DFT results

## InO (P4$_{1}$2$_{1}$2)
mTASK results
E$_{onset}$ (α = 10 μm⁻¹): 4.029 eV
reflectance at 589 nm: 9.609 %
589 nm refractive index: 1.899
extinction coefficient at 589 nm: 0.000
193 nm refractive index: 1.480
extinction coefficient at 193 nm: 0.871

## MoCr2C (Cmcm)
PET-OMat-S (machine-learned potential) results
bulk modulus B: 291 GPa

## Ba$_{4}$Ge$_{3}$O$_{12}$Sn (P1), (001) in-plane biaxial strain of -1%
HSE06 results
a-axis lattice constant: 4.462 angstrom
lattice constant b: 5.819 angstrom
lattice constant c: 13.36 angstrom
volumetric mass density: 5.159 g/cm3
average nearest-neighbour interatomic distance: 1.945 angstrom
minimum first-shell coordination distance d$_{min}$ of Ge: 1.710 angstrom

## CoGeF4 (C2/c)
PET-OMat-S (machine-learned potential) results
remark: without LO-TO splitting
highest phonon wavenumber at q = 0 (without LO–TO splitting): 412 cm⁻¹